hexagonal NbMnSi in No. 189 (+1.5% (0001) biaxial strain) was studied in PBEsol, where its strain normal to the (0001) plane equals -1.940 %. Within PBEsol, ferroelectric LiTaO3 in R3c (+0.75% biaxial strain in the (0001) plane) is found to have a strain normal to the (0001) plane of -0.454 %. trigonal NbSiC$_{2}$ in No. 156 (-1% (0001) biaxial strain) was studied in PBE, where its strain normal to the (0001) plane equals 0.570 %. CuPt-ordered In$_{0.5}$Ga$_{0.5}$As in No. 160 (-1% (0001) biaxial strain) was studied in PBEsol, where its strain normal to the (0001) plane equals 0.579 %.